wurtzite AlN with Ca on 8.33% of the cation sites and Si on 8.33% of the cation sites, (0001) film at -2% biaxial strain, one quasi-random Al40Ca4Si4N48 cell, single domain
functional: r2SCAN+rVV10
remark: not checked against measurements
piezoelectric tensor element e33: 1.13 C m⁻²
piezoelectric tensor element e31: -0.62 C m⁻²
piezoelectric tensor element e15: -0.53 C m⁻²
piezoelectric stress constant e31,f of a clamped thin film: -0.96 C m⁻²

Σ99 (771)[1-10] symmetric tilt grain boundary in diamond-cubic C
functional: r2SCAN meta-GGA
remark: not checked against measurements; a lower structure may exist
grain boundary formation energy: 2.457 J/m^2
GB excess volume per unit area: 0.05 Å

gaseous CoMe, name: methylcobalt
functional: ωB97X-D3(BJ)
Hirshfeld atomic charge of Co: 0.18 e
methyl ligand Hirshfeld charge q(Me): -0.18 e
Hirshfeld spin density on Co: 1.99
Hirshfeld spin population of the methyl group: 0.01

a-InGaZnO (In:Ga:Zn = 10:1:1), Ga atom (bonded to 5 O; 3.44 Å from the defect) at interstitial H (charge +1; as a hydroxyl; nearest metals Zn at 2.2 Å, In at 2.5 Å, In at 2.6 Å, In at 2.7 Å and In at 2.9 Å)
functional: r2SCAN meta-GGA
remark: such values missed their lab check; a learned potential made the glass
⁷¹Ga quadrupolar coupling constant C_Q: -11.7 MHz
η_Q: 0.16

interstitial Cd atom in organosilicate glass (SiCOH) with 25% CH2 bridges, net charge 0, mean of the cells
functional: r2SCAN meta-GGA
remark: the glass is a bond-switching model; a saddle is unconfirmed
QTAIM charge of Cd at the transition state of migration: 0.12 e
net spin moment at the migration saddle point: 0 μB
minimum Cd–neighbour separation at the saddle point of the migration path: 2.53 Å
host strain energy at the saddle point of the hop: 0.49 eV

the reaction Al(CH3CH(CH2)CH3)F2* → AlF2* + CH3CH(CH2)CH3* on Al-terminated γ-TiAl(110)
functional: optB88-vdW//rev-vdW-DF2
remark: this method puts whole depositions too far uphill
surface reaction energy ΔE, each adsorbate in its own cell: 0.60 eV

Mo interstitial impurity inside a free-standing trigonal-prismatic (2H) MoSe2 monolayer
functional: r2SCAN+rVV10
ground-state charge for electron chemical potential at midgap: 0.00 e

scission of surface-bound CCCCC into surface-bound CCCC and a carbon adatom on the Ni/Si termination of NiSi(111)
functional: optB88-vdW//rev-vdW-DF2
remark: not checked against measurements; the surface itself rearranges
surface reaction energy ΔE, each adsorbate in its own cell: -0.05 eV

O-deficient site (V_O) with added F close to the a-HfO2/a-In3GaZn2O8 interface, in the amorphous HfO2, 0.0 Å away from interface 2
functional: HISS
remark: one site in one model; includes a wider rearrangement of the stack; a lower structure may be missing; not checked against measurements
E_reaction (passivation, F2 reservoir) at E_F = E_midgap of amorphous In3GaZn2O8, negative for exothermic: -3.31 eV
passivation reaction energy with HF as source and 1/2 H2 as by-product, E_F at mid-gap of amorphous In3GaZn2O8 (negative if exothermic): -0.27 eV

a free-standing (111) film of 5 cation layers cut from polar orthorhombic (Pca21) Hf0.5Zr0.5O2, polar axis c, Hf and Zr in alternate planes, with 4 HF taken up on each face per 45 Å² cell
functional: r2SCAN+rVV10
remark: not checked against measurements
CN_eff (cation layer 1 from the polarization's positive face): 6.5
CN_eff (cation layer 2 from the polarization's positive face): 6.6
CN_eff (cation layer 3 from the polarization's positive face): 6.6
CN_eff (cation layer 4 from the polarization's positive face): 6.6
CN_eff (cation layer 5 from the polarization's positive face): 6.6

Co (space group P63/mmc), N at an interstitial site (N_i), ferromagnetic state, energetically preferred site, 6-fold Co-coordinated N, NH3 as N source and H2 as by-product
functional: RPBE
remark: this method missed its lab check on heats of solution
solution energy E_sol excluding zero-point energy: 1.70 eV
heat of solution with zero-point correction: 1.30 eV

gas-phase ion-pair formation e⁻ + Zr(tBu)Cl3 → ZrCl3⁻ + tBu⁺ + e⁻
functional: PBE0-D3(BJ)//ωB97X-D3(BJ)
remark: not checked against measurements; a ground state's spin is unsure
thermochemical threshold E_th(0 K): 7.99 eV